compound  system  theory  remark  core-level Zn 2p3/2 binding-energy shift (relative to the substrate's own line) [eV]  initial-state part of the Zn 2p3/2 shift (relative to the substrate's own line) [eV]  final-state (screening) part of the Zn 2p3/2 shift (relative to the substrate's own line) [eV]
wurtzite (B4) ZnO with a bare (10-10) surface  surface Zn atom (bonded to 4 O, and to Ti of the adsorbate; 1.4 Å below the adsorbate-free surface's top heavy atom) beside the adsorbed product of the step Ti(OiPr)4 → Ti(OiPr)3* + OiPr*, areal coverage of 0.75 per square nanometer  r2SCAN ΔSCF on r2SCAN+rVV10 geometries  its lab check passed, but had no case like this; the product may have lower forms  0.70  0.99  -0.29